DFT results

PBEsol+DMFT gives NbZn2Ga in P4/mmm (uniaxial [100] strain of -2.25%) a maximum PM-phase persistent d-shell moment of 0.022 μ_B, a maximum instantaneous local moment of a d shell of 1.722 μ_B and a quasiparticle mass renormalization of 1.081. WC predicts that CdAt3 in C2 (remark: doubtful) has a direction-averaged hole mass mh (harmonic mean) of 1.025 m0. r2SCAN+D3(BJ)-ATM predicts that WHfMo2S8 in P-6m2 has an average volume per atom of 19 Å3/atom. r2SCAN predicts that Heusler Co2MnGa in Fm-3m (+2% biaxial strain in the (111) plane) has a cell length a of 5.739 Å, a mass density of 8.524 g/cm^3, a mean nearest-neighbour (NN) spacing of 2.440 Å, a min. Ga–1NN distance of 2.439 Å, a longest Ga bond length in the first coordination shell of 2.500 Å and a strain along the (111) plane normal of -0.701 %. In the lab, unstrained Co2MnGa (L21, Fm-3m) shows a = 5.77 Å (298 K). r2SCAN+D3(BJ) predicts that ordered Ta0.5Nb0.5PtS3Se in Cm has a DOS within ~0.4 eV of EF of 0.406 states/eV per atom, a maximum zone-centre phonon frequency ω_max of the modelled cell of 414.8 cm^-1 and an alloy formation enthalpy from the Pm parent compounds NbPtS3Se and TaPtS3Se of -0.378 meV atom⁻¹. r2SCAN+rVV10 predicts that Pd9CdIn2 in P-3m1 has a calculated band-gap energy of 0.0 eV. PBEsol predicts that W5Pb in Cmmm has a ΔEf of 0.6 eV atom⁻¹. N12-SX predicts that AgAuZnGeSe4 in I-4 has an average volume per atom of 25 Å3/atom. PBEsol gives ordered In0.5Al0.5P in I-42d (biaxially strained by -1.5% in the (001) plane) a softest optical mode frequency at q = 0 (negative if unstable) of 77.05 cm^-1. r2SCAN predicts that CrAg5 in Cmmm has an average volume per atom of 17 Å3/atom. PBEsol gives ferroelectric LiNbO3 a softest optical mode frequency at q = 0 (negative if unstable) of 148.9 cm^-1, a κl,avg (300 K) of 4.152 W/m·K, a 300 K lattice thermal conductivity (LTC) transverse to the c axis of 3.731 W/m·K, a lattice thermal conductivity κL along c at room temperature of 4.993 W/m·K and a Tr(κL)/3 at room temperature with zero isotopic mass variance of 4.158 W/m·K. Measurements on it find a thermal conductivity of 4.2 W/(m K) (trigonal, 298 K), a thermal conductivity of 4.5 W/(m K) (single crystal, in the basal plane, 300 K) and a thermal conductivity of 4.4 W/(m K) (single crystal, along c, 300 K). r2SCAN predicts that zinc-blende MgSe (biaxially strained by -1.2% in the (111) plane) has an average volume per atom of 26 Å3/atom. r2SCAN predicts that LiTlGeF6 in P312 (remark: without LO-TO splitting) has an ω_max(Γ) of 608 cm^-1. PBEsol predicts that Cd6SSeTe4 in P3m1 has a modulus of rigidity (Hill average) of 13.95 GPa, a modulus of elasticity (Hill average) of 37.89 GPa, a stiffness matrix element C11 of 63.79 GPa, a stiffness matrix element C12 of 36.59 GPa and a stiffness matrix element C13 of 31.68 GPa. r2SCAN+SOC predicts that PtAu2 in P-3m1 has a DOS within ~0.4 eV of EF of 0.408 states/eV per atom. RS-DDH predicts that NiPtO3 in R-3 has a calculated minimum direct energy gap of 2.790 eV and a maximum site-projected spin moment of 1.640 μ_B.